Compound	System	Functional	Remark	Result
elementary step Ru(OH)F4* + H* → RuF4* + H2O* on Ru(0001)	-	r²SCAN+rVV10//rev-vdW-DF2	this method puts whole depositions too far uphill	reaction energy (each species adsorbed separately) 0.40 eV
elementary step CH3C(CH2)CH2* + O* → CH3C(CH)CH2* + OH* on Mo(110)	-	optB88-vdW//rev-vdW-DF2	not checked against measurements	reaction energy (each species adsorbed separately) 0.75 eV
α-cristobalite SiO2(101) with 4.9 single silanols per nm²	reaction O-AlBr2* + H → O-AlBr* + HBr (ligand's removal by a hydrogen atom; following O-H* + AlBr3 → O-AlBr2* + HBr; the grafted Al is bonded to one O and one OH of the surface), 1.63 nm² cell	RPBE//r²SCAN+rVV10	not checked against measurements	reaction energy (from the separated reactants to the separated products) 0.44 eV; reaction energy (from the separated reactants to the adsorbed products, before desorption) 0.44 eV; desorption energy of the gaseous product 0.00 eV
W(110) with 0.9 F per nm² on its terrace	etch step *WO2 + *F → WO2F(g) (the W is an adatom, and takes F from the terrace), 1.13 nm² cell	RPBE//r²SCAN+rVV10	not checked against measurements; the open-shell product is less sure	reaction energy (to the separated products) 3.64 eV; desorption energy of the gaseous product 3.85 eV
pristine (100) surface of TiN	reaction WCl5 → WCl4* + Cl* at a full inhibitor layer of aniline (bound by aniline → C6H6N* + ½ H2; 4.5 per nm²), in-plane cell area 1.78 nm²	optB88-vdW//r²SCAN+rVV10	not checked against measurements	reaction energy (from the separated reactants to the adsorbed products) -0.38 eV
adsorbate-free (111) surface of CoSi2 whose outermost trilayer is Si-Co-Si	reaction Hf(NMe2)4 → Hf(NMe2)3* + NMe2* (Hf(NMe2)4 = tetrakis(dimethylamido)hafnium), in-plane cell area 1.10 nm²	RPBE//r²SCAN+rVV10	not checked against measurements	reaction energy (from the separated reactants to the adsorbed products) 0.14 eV
Cu (111), bare	reaction C4H9S* → C4H9* + S* at a full inhibitor layer of butanethiol (bound by BuSH → C4H9S* + ½ H2; 6.1 per nm²), in-plane cell area 1.48 nm²	RPBE//r²SCAN+rVV10	r2SCAN+rVV10 missed its lab check on layers' densities and losses; the products may lie far above their lowest places	reaction energy (to the adsorbed products) 1.49 eV
CH2C(O)CHC(C)O(ads) → CHC(O)CHC(C)O(ads) + H(ads) on the Rh(211) surface	-	r²SCAN+rVV10//rev-vdW-DF2	not checked against measurements; the slab's lower magnetic state isn't used	reaction energy (each species adsorbed separately) 0.09 eV